Computed values

Compound & Space group & Functional & Remark & Bulk modulus [GPa] \\
\hline
AlGaSi2O6 & P31m & MACE-MPA-0 (machine-learned potential) & - & 145 \\
MgAlFe$_2$Ni$_4$C$_2$ & I4/mmm, tetragonal & HSE & doubtful: a missing or small moment may come from starting with too little spin, or none & 224 \\
TaCu5 & P4/mmm & PET-OMat-S (machine-learned potential) & - & 147 \\
InSbS$_2$ & Cm, monoclinic & rVV10 & - & 35 \\
Au$_2$SbTe & R$\bar{3}$m, rhombohedral & MACE-MPA-0 (machine-learned potential) & - & 74 \\
Ba3Ag2Sn2 & C2/m & MACE-MPA-0 (machine-learned potential) & - & 25 \\
MoCoNiSi$_3$ & Pm, monoclinic & MACE-MPA-0 (machine-learned potential) & - & 178 \\
ZnSnWO$_6$ & P$\bar{3}$1c, trigonal & GGA-PBEsol & - & 191 \\
Rh$_4$Ni$_2$In$_2$BC & I4/mmm, tetragonal & PET-OMat-S (machine-learned potential) & - & 188 \\
Mg$_2$MnCdS$_2$Te$_2$ & Cm, monoclinic & SevenNet-0 (machine-learned potential) & - & 43 \\
Cd$_3$ZnSTe$_2$Se & Pm, monoclinic & r²SCAN & - & 48 \\
RuPdSb & F$\bar{4}$3m, cubic & PET-OMAD-S (machine-learned potential) & - & 161 \\
Ba$_4$SO$_3$ & P$\bar{4}$3m, cubic & AM05 & - & 47 \\
Ag$_7$Cu$_3$ & P4mm, tetragonal & EAM (force field) & - & 112 \\
AgZnGaTe$_3$ & Cm, monoclinic & GGA-PBEsol & - & 49 \\
In$_2$TaNbO$_8$ & P2, monoclinic & GGA-PBEsol & - & 178 \\
Ti$_4$SiC$_2$Sb & P$\bar{6}$m2, hexagonal & GGA-PBEsol & - & 162 \\
La$_2$Cu$_6$P$_3$ & P$\bar{6}$2m, hexagonal & GGA-PBEsol & - & 119 \\
TaW2Mo2 & R-3m & EAM (force field) & - & 264 \\
Pd5NiGeSi2 & Amm2 & MACE-MPA-0 (machine-learned potential) & - & 158 \\
MgPtAgGa & F-43m & GGA-PBEsol & - & 127 \\
CrRh$_2$Pt$_3$ & Cm, monoclinic & PET-OMat-S (machine-learned potential) & - & 233 \\
CoPtCu$_4$Al & Pm, monoclinic & EAM (force field) & - & 123 \\
Fe$_2$Pd$_3$Ni & C2/m, monoclinic & EAM (force field) & - & 173 \\